DFT-PBEsol predicts that monoclinic Tl3Cu5O4 [Cm, No. 8] has an E_form of -0.41 eV per atom.
DFT-PBE predicts that monoclinic GeSiN2O [Cm, No. 8] (+3% uniaxial strain along [010]) has a directional harmonic mean hole mass ⟨1/m_h*⟩⁻¹ of 2.436 m_e and a σ (uniaxial, tension positive) of 6.213 GPa.
DFT (LDA) predicts that alpha-CsSnI3 [Pm-3m] (+1% uniaxial strain along [001]) has a calculated bandgap of 0.34 eV.
revPBE predicts that tetragonal BaSrTi2O6 (BST50) [P4/mmm, No. 123] (-2.4% biaxial strain in the (100) plane) (remark: doubtful) has a directional harmonic mean hole mass ⟨1/m_h*⟩⁻¹ of 1.186 m_e.
DFT-PBE gives hexagonal LuCo2B [P6_222, No. 180] a net spin moment of 0.00 μ_B/atom.
PBEsol+U predicts that tetragonal Zr2SnTiO8 [I-42m, No. 121] has a calculated bandgap of 2.13 eV.
PBE0@PBE predicts that hexagonal Ge3Si3N8 [P-6, No. 174] (+1% uniaxial strain along [0001]) has a calculated bandgap of 5.41 eV.
DFT-r2SCAN predicts that rhombohedral TiVC2 [R-3m, No. 166] has a D(E) averaged from about 0.2 eV below to about 0.2 eV above E_F of 0.398 states/eV per atom and a Fermi-surface average of v_F of 4.302 10⁵ m/s.